First-principles data

MS-PBEl predicts that Al8Ir5Pt2Rh (Fmmm, orthorhombic) (remark: doubtful: it includes the strain energy of another functional's geometry) has a formation enthalpy of -1.01 eV atom⁻¹. LDA predicts that BaGa2O7Sb2 (R32, rhombohedral) (remark: doubtful: it includes the strain energy of another functional's geometry) has a formation enthalpy of -2.12 eV atom⁻¹. SOGGA predicts that a two-dimensional crystal of CuC3NH4I (P-1, triclinic) (1L) (remark: doubtful: it includes the strain energy of another functional's geometry) has a formation enthalpy of -0.13 eV atom⁻¹. HSE06 gives Al8As2BiP5 (Pm, monoclinic) a formation enthalpy of -0.58 eV atom⁻¹. PBEsol gives CaGePdSn (Cmc21, orthorhombic) a formation enthalpy of -0.68 eV atom⁻¹. rMS-RPBEl gives GdBiS3 (Cm) (remark: doubtful: it includes the strain energy of another functional's geometry) a formation enthalpy of -1.05 eV atom⁻¹. HSE06 gives AlCu4Y5 (P4/mmm, tetragonal) (remark: doubtful: it includes the strain energy of another functional's geometry) a formation enthalpy of -0.30 eV atom⁻¹. In experiments on Ca2SiO4 (orthorhombic), the formation enthalpy is -2318 kJ/mol, or -3.432 eV/atom. r2SCAN+rVV10 predicts that Ca2SiO4 (C2S) (C2/c, monoclinic) (remark: doubtful: it includes the strain energy of another functional's geometry) has a formation enthalpy of -3.32 eV atom⁻¹.